Simulation summary

At the HSE06+BSE level, r-BN (space group R3m, rhombohedral) (+2% uniaxial deformation along [11-20], cell otherwise fixed) shows a binding energy of the first direct exciton of 0.833 eV, an E_opt (first bright exciton) of 5.084 eV and a refractive index n at 589 nm with electron-hole interaction of 2.224. In experiments on unstrained BN (cubic, F-43m), the refractive index is 2.12. In experiments on unstrained BN (hexagonal, P63/mmc), the exciton binding energy is 130 meV.